First-principles data

Within r²SCAN, η-Ta2N3(201) is found to have a surface energy σ of 2.09 J/m2.

Within r²SCAN, triclinic CuAg2PO4(111) (space group P1) (remark: may be polar) is found to have a surface energy σ of 0.51 J/m2.

tetragonal Fe4SiAs2(110) (space group I4/mcm) was studied in r²SCAN, where its surface energy σ equals 0.70 J/m2.

Within r²SCAN, the (110) surface of BaCa4Cu2N4 (space group P4/ncc) is found to have a surface energy σ of 0.86 J/m2.

The (100) surface of Hf12Os9Au5 (space group Cmmm) was studied in r²SCAN, where its surface energy σ equals 1.29 J/m2.

Within r2SCAN+rVV10, triclinic PtSbI(001) (space group P-1) is found to have a surface energy σ of 0.26 J/m2.

The (210) surface of TaFeGe (space group F-43m) was studied in r²SCAN, where its surface energy σ equals 2.17 J/m2.

Within r2SCAN+U, the (111) facet of orthorhombic WO2 (tungsten dioxide) (space group Pna21) (remark: may be polar) is found to have a surface energy σ of 1.70 J/m2.

monoclinic GaInI3(111) (space group P21/c) was studied in r2SCAN+rVV10, where its surface energy σ equals 0.21 J/m2.

Within r2SCAN+rVV10, the (310) surface of BaTaO3 (space group Pm-3m) is found to have a surface energy σ of 1.49 J/m2.

orthorhombic In4Zn5As4Te5(110) (space group Cmc21) was studied in r2SCAN+rVV10, where its surface energy σ equals 0.51 J/m2.

cubic ZnPt7(211) (space group Fm-3m) was studied in r²SCAN, where its surface energy σ equals 1.90 J/m2.

The (201) surface of Ir3Si4 (space group Pnma) was studied in r²SCAN, where its surface energy σ equals 1.84 J/m2.

The (101) surface of Cd2PI (space group I-42d) was studied in r²SCAN, where its surface energy σ equals 0.29 J/m2.

cubic Ir2Ag2O7(211) (space group Fd-3m) was studied in r²SCAN, where its surface energy σ equals 1.38 J/m2.

Within r²SCAN, the (210) surface of BiIrSe (space group P213) (remark: may be polar) is found to have a surface energy σ of 1.14 J/m2.

Within r2SCAN+rVV10, monoclinic Bi2Sr6Te3(110) (space group C2/m) is found to have a surface energy σ of 0.52 J/m2.

orthorhombic OsRe2Zr3Si2B(102) (space group Amm2) was studied in r²SCAN, where its surface energy σ equals 2.64 J/m2.

Within r²SCAN, the (121) surface of orthorhombic LaGaO3 (space group Pnma) is found to have a surface energy σ of 1.24 J/m2.

tetragonal PtBi2O4(110) (space group P4/ncc) was studied in r²SCAN, where its surface energy σ equals 0.65 J/m2.

orthorhombic Al2SrC2(101) (space group Fddd) was studied in r²SCAN, where its surface energy σ equals 1.12 J/m2.

cubic GaInTi6(100) (space group Pm-3) was studied in GGA-PBEsol, where its surface energy σ equals 2.01 J/m2.

Within r²SCAN, the (311) surface of Sc3Ti4WTc4Ru4 (space group Fm-3m) is found to have a surface energy σ of 2.60 J/m2.

Within r²SCAN, monoclinic Ga3Pt9Er2(021) (space group C2/c) is found to have a surface energy σ of 1.67 J/m2.